Q: What does rev-vdW-DF2 give for Au [R-3m]?
A: The density of states within about 0.2 eV of the Fermi level is 0.299 states/eV per atom and the mean Fermi velocity is 12.53 10⁵ m/s.

Task: estimate the HSE06 result for the ordered Sc0.6In0.2Ga0.2N(010) surface [Imm2, no. 44] (6.8 Å film).
Answer: ionization potential 4.50 eV

Q: What does r2SCAN give for a neutral interstitial hydrogen atom in Pt3Te8 [R-3, no. 148] (33-atom cell)?
A: The largest shift of a host atom is 0.074 Å.

Q: What does PBEsol+D3(BJ) give for the (100) surface of InGa2As2Sb [Imm2] (4.2 Å film)?
A: The electron affinity is 3.80 eV.

Q: What does LDA give for Hf4Co7Si6 [Im-3m]?
A: The density of states within about 0.4 eV of the Fermi level is 0.497 states/eV per atom.

Q: What does r2SCAN give for the neutral platinum vacancy (site 4 of 5) in MoCoPt14 [P4/mmm, no. 123] (32-atom cell, from the pure elements) (remark: doubtful)?
A: The formation energy is 1.32 eV.

Task: estimate the HSE06 result for strontium substituting for lanthanum in Ba2LaRuO6 [P-1, no. 2] (1 in 4) (remark: not the ground state).
Answer: calculated widest gap near the Fermi level 0.793 eV, calculated gap between filled and empty levels 0.331 eV, net spin moment of the cell 11 μB and largest spin moment on one atom 2.167 μB

Q: What does HSE06 give for Si substituting for Sn in Fe3Sn [P63/mmc] (1 in 6)?
A: The density of states within about 0.4 eV of the Fermi level is 0.293 states/eV per atom and the spin polarisation near the Fermi level is -22.39 %.

Task: estimate the r2SCAN result for Co3Si [I4/mmm, no. 139].
Answer: volume 10.6 Å³/atom

Task: estimate the PBEsol result for calcium substituting for ruthenium in layered perovskite Sr2RuO4 (1 in 5) (remark: doubtful: the average over energy may be far from the value at the Fermi level itself, and can even change the other way).
Answer: density of states within about 0.4 eV of the Fermi level 0.436 states/eV per atom

Q: What does LDA give for gallium substituting for manganese in MnTe2 [P-3m1, no. 164] (1 in 9)?
A: The density of states within about 0.4 eV of the Fermi level is 0.623 states/eV per atom, the spin polarisation near the Fermi level is 1.37 %, the net spin moment of the cell is 23.46 μB and the largest spin moment on one atom is 3.332 μB.

Q: What does r2SCAN give for the neutral zirconium vacancy in a sheet of Zr2TaS6 (27-atom cell) (remark: doubtful)?
A: The density of states within about 0.4 eV of the Fermi level is 0.369 states/eV per atom.

Q: What does PBEsol give for a neutral Te-on-Y antisite (11-fold site) in Y6AlTe2 [P-62m] (27-atom cell, from the pure elements)?
A: The formation energy is -1.64 eV.

Q: What does r2SCAN give for ordered MgGeP0.5SbAs0.5 [C2, no. 5]?
A: The formation energy is -0.22 eV/atom.

Task: estimate the r2SCAN result for neutral antisite silicon on the ruthenium sublattice in RuCo3Ge3Si [R3, no. 146] (32-atom cell).
Answer: mean outward shift of the defect site's first shell of neighbours -0.046 Å and largest shift of a host atom 0.322 Å

Q: What does rVV10 give for a two-dimensional (2D) nanosheet of SnZnSSe [P3m1, no. 156] (3 layers) (remark: doubtful)?
A: The ionization potential is 5.14 eV.

Task: estimate the HSE06 result for ZrNb2Al [P4/mmm].
Answer: density of states within about 0.4 eV of the Fermi level 0.735 states/eV per atom

Task: estimate the r2SCAN result for the CaPt6B2(10-11) surface [P6/mmm, no. 191] (10.8 Å film).
Answer: work function 5.04 eV

Q: What does HSE06 give for the (100) surface of NbW4 [C2/m] (6.5 Å film)?
A: The work function is 4.33 eV.

Q: What does PET-MAD-S 1.6 (machine-learned potential) give for ordered Ru2Si0.75Ge2.25 [P1, no. 1]?
A: The bulk modulus is 162 GPa.

Task: estimate the MACE-MPA-0+D3(BJ) (machine-learned potential) result for lutetium substituting for hafnium (site 1 of 2) in HfSnS4 [P3m1, no. 156] (1 in 6).
Answer: substitution energy 0.07 eV

Task: estimate the PBEsol result for tin substituting for tantalum in 1:2 ordered perovskite Ba3CoTa2O9 (1 in 4).
Answer: largest spin moment on one atom 2.775 μB

Q: What does PBEsol give for Mn4Al3 [I4/mmm]?
A: The bulk modulus is 190 GPa.

Q: What does r2SCAN give for the Ag9Cu(110) surface [P4/m, no. 83] (9.0 Å film)?
A: The surface energy is 1.14 J/m2.